HSE06 gives Fe_Ga near the a-Al2O3/a-InGa3Zn2O8 interface (0.4 Å into the amorphous InGa3Zn2O8 from interface 1, at a site bonded to 4 O, Fermi level at the VBM of amorphous InGa3Zn2O8, against bcc Fe and α-Ga) (remark: one site in one model; a hybrid's energy for a metal is a doubtful reference; not checked against measurements) an E^f (q = 0) of 0.63 eV and an E^f (q = -1) of 3.89 eV.

HISS predicts that an N vacancy near the interface of amorphous Al2O3 on amorphous Si3N4 (3.1 Å into the amorphous Si3N4 from interface 2, at a site bonded to 3 Si, Fermi level at the VBM of amorphous Si3N4, against N2 molecules) (remark: one site in one model; not checked against measurements) has an E^f (q = +3) of -0.44 eV, an E^f (q = 0) of 4.55 eV and an E^f (q = -1) of 7.32 eV.

optB88-vdW//rev-vdW-DF2 predicts that Al(N(CH3)2)(MeCp) adsorbed on Al-terminated D023-ZrAl3(110) (remark: the same calculation in rev-vdW-DF2 missed its lab check) has a formation energy w.r.t. Al(s) + CH4(g) + NH3(g) + H2(g) of 5.52 eV.

rev-vdW-DF2 predicts that the SiH2I adsorbate on the NiSi(111) slab with mixed Ni–Si termination and a pre-existing Cl adlayer of 6.9 atoms/nm² (1.16 nm² cell) (remark: this method missed its lab check on clean surfaces) has a formation energy relative to SiH4(g), HI(g) and H2(g) of -1.11 eV and a change in E_ads with respect to the pristine surface (positive = less strongly bound) of 0.72 eV.

rev-vdW-DF2 gives CF2C(O)CC(CF)O adsorbed on Al/Cu-terminated η2-CuAl(001) (axes b < c < a) (remark: this method missed its lab check; some starts fell apart, so it may be short-lived) a ΔE_form (ref. H2O(g), CH4(g), HF(g), H2(g)) of 8.62 eV.

optB88-vdW//rev-vdW-DF2 gives Ir(CH2CH)(acac) adsorbed on Ir(100) (acac: acetylacetonate) (remark: the same calculation in rev-vdW-DF2 missed its lab check) a formation energy w.r.t. Ir(s) + CH4(g) + H2O(g) + H2(g) of 5.42 eV.

HSE06 predicts that interstitial O near the amorphous Al2O3/β-Ga2O3(-201) interface (0.7 Å into the β-Ga2O3 from interface 1, bonded to 3 Ga at charge +1, bonded to 3 Ga at charge -2, Fermi level at the VBM of β-Ga2O3, against O2 molecules) (remark: one site in one model; the defect moves or rebonds away from this site; not checked against measurements) has an E^f (q = +1) of 0.57 eV and an E^f (q = 0) of 1.91 eV.

rev-vdW-DF2 predicts that atomic H adsorbed on Al/Rh-terminated RhAl(110) precovered with 3.0 CH2CHCH2 per nm² (1.01 nm² cell) (remark: this method missed its lab check on clean surfaces) has an E_form (ref. H2(g)) of -0.51 eV and a change in E_ads with respect to the pristine surface (positive = less strongly bound) of -0.02 eV.

rev-vdW-DF2 gives Al(Me-amd) adsorbed on Al-terminated NiAl(100) (Me-amd: N,N'-dimethylacetamidinate) (remark: this method missed its lab check) a formation energy w.r.t. Al(s) + CH4(g) + NH3(g) + H2(g) of 1.46 eV.

rev-vdW-DF2 gives COH/RuAl(110) with mixed Al/Ru termination (remark: this method missed its lab check) a formation energy relative to CH4(g), H2O(g) and H2(g) of 0.91 eV.

r2SCAN predicts that the N-for-C substitution in the near-interface region of SiO2 on polar-oriented 4H-SiC (3.9 Å into the 4H-SiC from interface 1, the Si face, (0001), of 4H-SiC against SiO2, at a site bonded to 4 Si, Fermi level at the VBM of 4H-SiC, against N2 molecules and graphite) (remark: one site in one model; not checked against measurements) has an E^f (q = +1) of -2.16 eV and an E^f (q = -1) of 3.30 eV.

r2SCAN gives Ga_As point defect near the interface of a coherent Al0.25Ga0.75As epilayer on GaAs(001) (0.9 Å into the GaAs from interface 1, at a site bonded to 4 Ga, Fermi level at the VBM of GaAs, against α-Ga and grey As) (remark: one site in one model; not checked against measurements) an E^f (q = -2) of 3.15 eV.

r2SCAN gives vacant O site near the boundary between non-crystalline ZrO2 and non-crystalline Al2O3 (2.0 Å into the amorphous ZrO2 from interface 1, at a site bonded to 3 Zr, Fermi level at the VBM of amorphous ZrO2, against O2 molecules) (remark: one site in one model; the defect moves or rebonds away from this site; not converged with the cell's size; a lower structure may be missing; not checked against measurements) an E^f (q = +2) of -0.58 eV.

HSE06 predicts that Cl on O's site in amorphous InGaZnO4 of low density (4.75 g/cm³) (at an O site originally bonded to Zn at 1.95 Å, Zn at 2.00 Å, Zn at 2.05 Å, In at 2.06 Å, Fermi level at the conduction band minimum, against ½Cl2 and ½O2) (remark: a learned potential made the glass; not checked against measurements; one site in one model; includes a lasting rearrangement of the glass) has a defect formation energy E^f[X^q] for q = +1 of 1.21 eV.

HISS predicts that In_Hf near the a-HfO2/a-InGaZn4O7 interface (6.0 Å into the amorphous HfO2 from interface 2, at a site bonded to 6 O, Fermi level at the VBM of amorphous InGaZn4O7, against tetragonal In and hcp Hf) (remark: one site in one model; a hybrid's energy for a metal is a doubtful reference; not checked against measurements) has an E^f (q = +1) of 5.90 eV, an E^f (q = 0) of 8.45 eV and an E^f (q = -1) of 10.22 eV.

HSE06 predicts that O interstitial near the amorphous HfO2/amorphous InGa3Zn2O8 interface (0.2 Å into the amorphous InGa3Zn2O8 from interface 1, bonded to 1 Hf + 1 O + 1 Zn at charge 0, bonded to 1 Hf + 1 In + 1 Zn at charge -2, Fermi level at the VBM of amorphous InGa3Zn2O8, against O2 molecules) (remark: one site in one model; not checked against measurements) has an E^f (q = -1) of 3.23 eV.